DFT results

hydroxylated monoclinic ZrO2(-111) surface with a bridging OH density of 4.5 nm⁻², reaction O-Hf(C5H5)(NMe2)2* + H2O → O-Hf(C5H5)(NMe2)(OH)* + HNMe2 (co-reactant's ligand exchange; following O-H* + HfCp(NMe2)3 → O-Hf(C5H5)(NMe2)2* + HNMe2; the grafted Hf is bonded to two O of the surface), 1.33 nm² cell
functional: HSE06-D3(BJ)//r2SCAN+rVV10
remark: r2SCAN+rVV10 missed its lab check on barriers; a higher saddle may lie on the way; the barrier may be largely the molecule's release from another site
ΔE‡ (from the adsorbed state): 0.97 eV
transition-state energy relative to the separated reactants: -0.26 eV
E_a,rev (from adsorbed products): 1.08 eV
overall barrier height, largest energy difference between any state and a later, higher one, counting desorption: 0.97 eV

InGaZnO4 (space group P2/m, #10), S substitutional on O, Ga and Zn ordered in rows, charge +3, spin 1/2, on the O site with 3 In and 1 Zn at a mean 2.12 Å, about C1 symmetry, nucleus: In with 6 O at 2.13 to 2.23 Å, 3.42 Å from the atom with the most spin
functional: HSE06
remark: this charge is never the stable one; the isotropic part lacks core polarization
isotropic part of the ¹¹⁵In hyperfine interaction: -56.2 MHz
b(¹¹⁵In) (A∥ = a + 2b): -1.33 MHz

zinc-blende SiGe (space group F-43m), interstitial Ge, an ordered alloy, net spin 1 μB at charge +1 and 0 μB at charge 0, in a metastable form at charge +1
functional: r2SCAN
remark: one charge is never the lowest (negative U); the same atoms are lower as another defect; one charge would lose its carrier to a band
mass-weighted structural difference ΔQ = (Σ m_i ΔR_i²)^½ between charge states +1 and 0: 5.60 amu^½ Å
largest single-atom relaxation between charge states +1 and 0: 0.72 Å

the reaction (MeCp)* → cyclo[C(CH2)CHCHCHCH]* + H* on Pt(111)
functional: r2SCAN+rVV10//rev-vdW-DF2
remark: the same calculation in rev-vdW-DF2 missed its lab check
reaction barrier measured from the adsorbed reactant: 0.73 eV

near-interface oxygen vacancy in the a-HfO2/a-InGaZnO4 stack with 2 Y substituted for 2 Hf next to the vacancy, 0.0 Å into the amorphous HfO2 from interface 1
functional: r2SCAN
remark: one site in one model; shallow levels aren't counted; a nearby site is lower; a lower state of another sort isn't counted; includes a wider rearrangement of the stack
stable charge state q for any E_F in the a-InGaZnO4 gap: 0.00 e

aqueous reaction C6H18O3Si3 (SMILES C[Si]1(C)O[Si](C)(C)O[Si](C)(C)O1) + H2O → Si(OH)(CH3)2(OSi(CH3)2(OSi(OH)(CH3)2)), undissociated molecules at 1 mol/L in pure water, no explicit solvent
functional: LC-ωPBE-D3(BJ)/SMD//B3LYP-D4
remark: checked against only a few measurements
ΔG at 25 °C: 20.0 kJ mol⁻¹

amorphous Al2O3 with 7.2 OH per nm², reaction O-H* + MoCl5 → O-MoCl4* + HCl at a full inhibitor layer of 1,3-diisopropylimidazol-2-ylidene (bound by IiPr → IiPr*; 0.9 per nm²), 1.11 nm² cell, gas at 10 Pa
functional: transition-state theory on HSE06-D3(BJ)//r2SCAN+rVV10
remark: not checked against measurements; one patch of a glass that a learned potential made; the slab has a lower form; with estimated vibrations
log10 of the net rate per site in s⁻¹ at 250 °C, ignoring competing reactions: 4.1
log10 of the net rate per site in s⁻¹ at 400 °C, ignoring competing reactions: 4.1
log10 of the net rate per site in s⁻¹ at 550 °C, ignoring competing reactions: 4.0

gaseous formic acid (HCOOH), O atom (bonded to C), isolated molecule
functional: RPBE ΔSCF on r2SCAN+rVV10 geometries
O 1s XPS binding energy on the vacuum scale with single-line experimental calibration: 538.80 eV
ΔE_B(O 1s) relative to O bound to 2 H in H2O(g): -1.10 eV

the gas-phase reaction Al(C2H5)2(EtCp) → AlH(C2H5)(EtCp) + C2H4
functional: CCSD(T)//PBE0-D3(BJ)
remark: the same calculation in ωB97M-V missed its lab check on main-group barriers
Eyring activation enthalpy at 298 K (single step): 164.6 kJ mol⁻¹

free-standing (111) slab of cubic (Fm-3m) HfO2 with 4 cation layers, bare, held to its symmetry
functional: one-shot HSE06 on r2SCAN+rVV10 orbitals and geometries
remark: not checked against measurements; keeps its phase only while its symmetry is held; the k-mesh can miss a band edge
average bulk-based EA of the two surfaces: 2.41 eV

gas-phase abstraction WH2Cp2 + CH3 → WHCp2 + CH4
functional: ωB97X-D3(BJ)
Hirshfeld charge q(W) in the first product: 0.20 e
distance between the newly bonded C and H atoms in the second product: 1.10 Å
MBO(C–H) for the new bond in the second product: 1.00
C Hirshfeld charge (product 2): -0.17 e

In3AlAs4 (space group P-43m), Ti on In's site, an ordered alloy
functional: HSE06
nearest-neighbour distance d_NN of Ti (neighbour: As), charge 0: 2.55 Å
Δr(Ti) from the lattice site, q = 0: 0.01 Å

α-quartz SiO2(10-10) with 7.6 vicinal silanols per nm², C atom (in C3H9Si; bonded to 3 H and Si; one of 3 alike) of the adsorbed product of the step O-H* + SiMe3(NMe2) → O-SiMe3* + HNMe2, coverage 0.76 per nm²
functional: r2SCAN+rVV10
remark: the product may have lower forms
C-H bond distance: 1.09 Å
C-Si bond distance: 1.85 Å
height relative to the topmost heavy atom of the surface before adsorption: 1.8 Å

3C-SiC (space group F-43m, #216), Ga substitutional on C, charge +2, 3 unpaired electrons, no free-carrier scattering, 1e20 defects/cm³, 300 K, relaxation-time approximation
functional: PBEsol (partly with r2SCAN force constants) + T-matrix and Boltzmann transport
remark: the same calculation in r2SCAN missed its lab check on dopants that give free carriers; the defect's scattering is probably a little low; leaves out scattering by the defect's spin or reorientation; may not be converged in the phonon mesh; from a small supercell, whose images affect the defect strongly
phonon frequency at 50% cumulative lattice thermal conductivity: 2.5 THz
MFP below which phonons contribute 50% of the lattice thermal conductivity: 1000 nm

polar orthorhombic (Pca21) ZrO2 with Ce on 6.25% of the cation sites, with the dopants filling adjacent cation planes in turn, normal to the polar phase's b axis, stress-free, Zr30Ce2O64 cell, uniform polarization reversal with the polar and spacer layers swapping roles
functional: r2SCAN
remark: not checked against measurements
ferroelectric switching barrier: 33.2 meV per formula unit
relative energy of the reversed state (initial state = 0, dopants not redistributed): -0.1 meV per formula unit
P_s = ΔP/2 along the c axis: 49.1 μC cm⁻²

amorphous 1:3:2 indium-gallium-zinc oxide, Ga atom (neighbours O at 1.85, 1.86, 1.87 and 1.91 Å; nearest metal Zn at 2.88 Å; 2.62 Å from the defect) at an O vacancy (charge +2; the missing O was bonded to 3 Ga; nearest metals Ga at 2.3 Å, Ga at 2.6 Å, Ga at 2.8 Å, Ga at 2.8 Å and Zn at 2.9 Å)
functional: r2SCAN
remark: not checked against measurements; a learned potential made the glass; without the cell's charged background, about 0.2 eV higher per unit of positive charge; with the core hole its sign may differ
initial-state Ga 1s core-level shift (CLS) from the mean Ga binding energy in the defect-free film: 0.41 eV
defect-induced initial-state shift in the Ga 1s binding energy of the same atom: 0.33 eV